First-principles data

rVV10 predicts that SSb4Se4Te (P2/m, #10) (-1.5% (001) biaxial strain, out-of-plane dimension fixed) (remark: doubtful: differences from other cells or methods may come from unequal k-meshes, smearings or other settings) has a wavenumber of the lowest-lying optical phonon at the Brillouin zone centre (negative if imaginary) of 20.16 cm-1. SOGGA gives the Zn-Pd-Cu compound Zn3PdCu4 (Im-3m, #229) a bulk modulus K of 154 GPa. r²SCAN gives rhombohedral KNbO3 (R3m) (+3% uniaxial strain along [11-20]) a c-axis lattice parameter of 6.963 angstrom, a D_calc of 4.514 g/cm3, an average nearest-neighbor distance of 2.060 angstrom, a distance from oxygen to the closest atom in its first coordination shell of 1.867 angstrom, a longest O–X distance (X = first-shell neighbor) of 2.238 angstrom and an average lateral strain of -0.586 %. Measurements on unstrained KNbO3 (Amm2) find a density of 4.64 g/cm³ (298 K). PBEsol gives CdZn7Se2Te6 (Pmm2) (+1.6% biaxial strain in the (010) plane, other dimensions held) a calculated E_gap of 0.78 eV. PBEsol gives ScInTe2 (scandium indium telluride) (R-3m, #166) a Debye temperature from elastic constants of 218.8 K. r2SCAN+D4 predicts that GaB2As3 (P3m1) (on the lattice of GaB2P3) has a DOS within ~0.2 eV of EF of 0.061 states/eV per atom. PBEsol gives In3GaAlP5 (indium gallium aluminum phosphide) (R3m, #160) a C13 of 40.72 GPa, a C33 of 142.1 GPa, a C44 of 32.71 GPa, a ν_VRH of 0.282, an estimated Vickers hardness (empirical correlation) of 5.613 GPa and a polycrystalline longitudinal elastic wave velocity vl of 5.367 km/s. MACE-MPA-0+D3(BJ) (machine-learned potential) predicts that ClI3Ti (P63mc, #186) (P = 3 GPa) (remark: without LO-TO splitting) has a highest Γ-point phonon frequency of 452 cm-1.